r2SCAN on HSE06 geometries run on monoclinic ZrO2 (space group P21/c), Hf on Zr's site next to Ta on Zr's site, charge 0, spin 1/2, about C1 symmetry, nucleus: Ta with 7 O at 2.01 to 2.24 Å, part of the defect and with the most spin finished: net spin on the atom (in its Voronoi cell) = 0.593 electrons